Simulation summary

PET-MAD-S 1.6 (machine-learned potential) run on Ti in Fm-3m, (001) surface, 16.2 Å film finished: surface energy = 1.73 J/m² [expt.: Ti (phase not stated): mean surface energy = 1.7 J/m² (high temperature, printed temperature unit doubtful)]
GGA-PBE run on (10-11) A-type Sc2O3 surface, slab thickness = 10.3 Å (remark: doubtful: it includes the strain energy of another functional's geometry) finished: surface energy = 1.91 J/m²
PET-MAD-S 1.6 (machine-learned potential) run on (010) HfTiS4 surface in Cmmm, No. 65, slab thickness = 16.8 Å finished: surface energy = 0.27 J/m²
GGA-PBE run on rock-salt TaC in Fm-3m, (110) surface, 9.5 Å film finished: surface energy = 3.19 J/m² [expt.: TaC (phase not stated): mean surface energy = 1.29 J/m² (1373 K)]
GGA-PBEsol run on (0001) hexagonal Y2O3 surface in P-3m1, No. 164, slab thickness = 11.6 Å finished: surface energy = 0.87 J/m² [expt.: Y2O3 (cubic, Ia-3): mean surface energy = 1.66 J/m² (surface enthalpy)]
GGA-PBE run on (010) TaNbP4 surface in Cm, No. 8, slab thickness = 9.7 Å (remark: doubtful: it includes the strain energy of another functional's geometry) finished: surface energy = 1.94 J/m²
GGA-PBE run on (11-20) B3N2P surface in P3m1, No. 156, slab thickness = 6.9 Å (remark: doubtful: it includes the strain energy of another functional's geometry) finished: surface energy = 0.48 J/m²
PBE+D3 run on CuP2 in P21/c, (001) surface, 13.9 Å film (remark: doubtful: it includes the strain energy of another functional's geometry) finished: surface energy = 1.50 J/m²
optB86b-vdW run on (001) Ru2GeSi surface in P2_1, No. 4, slab thickness = 4.8 Å (remark: doubtful: it includes the strain energy of another functional's geometry) finished: surface energy = 2.29 J/m²
DFT-LDA run on (010) Ba3Cd2Sb4 surface in C2/m, No. 12, slab thickness = 9.9 Å (remark: doubtful: it includes the strain energy of another functional's geometry) finished: surface energy = 0.71 J/m²
vdW-DF-C09 run on W2MoSi6 in C222, (001) surface, 13.2 Å film (remark: doubtful: it includes the strain energy of another functional's geometry) finished: surface energy = 2.52 J/m²
GGA-PBE run on NbSiC2 in P63mc, (11-20) surface, 8.0 Å film (remark: doubtful: it includes the strain energy of another functional's geometry) finished: surface energy = 1.72 J/m²
GGA-PBEsol run on (010) CoPtNi surface in Imm2, No. 44, slab thickness = 3.6 Å finished: surface energy = 2.56 J/m²
PET-OMat-S (machine-learned potential) run on (110) CsCl-type CoSi surface, slab thickness = 11.7 Å finished: surface energy = 0.82 J/m²
GGA-PBE run on CdZn2S3 in I-4m2, (100) surface, 7.9 Å film finished: surface energy = 0.37 J/m²
GGA-PBEsol run on (111) NbCd3 surface in Pm-3m, No. 221, slab thickness = 7.3 Å finished: surface energy = 1.54 J/m²
GGA-PBE run on (100) Ni2Cu surface in I4/mmm, No. 139, slab thickness = 4.9 Å (remark: doubtful: it includes the strain energy of another functional's geometry) finished: surface energy = 2.50 J/m²
revPBE run on (100) Sr2CN2Cl2 surface in C2/m, No. 12, slab thickness = 4.8 Å finished: surface energy = 0.51 J/m²
EAM (force field) run on (11-20) TiW2 surface in P-3m1, No. 164, slab thickness = 6.7 Å finished: surface energy = 2.07 J/m²
PET-OMat-S (machine-learned potential) run on (11-20) AgInSn surface in P3m1, No. 156, slab thickness = 5.0 Å finished: surface energy = 0.40 J/m²
GGA-PBE run on (100) AgAl5 surface in C2/m, No. 12, slab thickness = 14.1 Å finished: surface energy = 0.82 J/m²
GGA-PBE run on WCrSi4 in C2/m, (100) surface, 7.7 Å film (remark: doubtful: it includes the strain energy of another functional's geometry) finished: surface energy = 2.32 J/m²
r2SCAN meta-GGA run on (001) rutile VO2 surface, slab thickness = 4.2 Å (remark: doubtful: it includes the strain energy of another functional's geometry) finished: surface energy = 1.80 J/m²
PET-MAD-S 1.6 (machine-learned potential) run on Ba2N in R-3m, (10-11) surface, 10.1 Å film finished: surface energy = 0.31 J/m²
DFT-LDA run on (11-20) NaNCO surface in R3m, No. 160, slab thickness = 8.6 Å finished: surface energy = 0.30 J/m²
PET-OMat-S (machine-learned potential) run on Co2Pd in P-3m1, (11-20) surface, 5.1 Å film finished: surface energy = 1.87 J/m²
r2SCAN meta-GGA run on (10-10) MgYTl surface in P-62m, No. 189, slab thickness = 6.5 Å (remark: doubtful: it includes the strain energy of another functional's geometry) finished: surface energy = 1.26 J/m²
GGA-PBEsol run on RbTlO in P4/nmm, (100) surface, 12.7 Å film finished: surface energy = 0.12 J/m²
PET-OMAD-S (machine-learned potential) run on (11-20) InAlP2 surface in R3m, No. 160, slab thickness = 9.9 Å finished: surface energy = 0.79 J/m²
GGA-PBE run on (010) Al3P2As surface in Imm2, No. 44, slab thickness = 5.9 Å (remark: doubtful: it includes the strain energy of another functional's geometry) finished: surface energy = 0.97 J/m²
SevenNet-l3i5 (machine-learned potential) run on (001) CoNiGeSi surface in P2_1, No. 4, slab thickness = 4.5 Å finished: surface energy = 0.90 J/m²
PET-OMAD-S (machine-learned potential) run on (100) Si3C2Ge surface in Imm2, No. 44, slab thickness = 4.8 Å finished: surface energy = 1.78 J/m²